| Compound | Symmetry | System | Theory | Result |
|---|---|---|---|---|
| Ti$_2$TaPd$_3$Si$_2$Ge | Pm, No. 6 | - | SevenNet-0 (machine-learned potential) | volume 15.3 Å³ per atom |
| AuCuSb | Pmm2 | (010) surface, 10.5 Å film | PET-OMat-S (machine-learned potential) | surface energy 0.61 J/m² |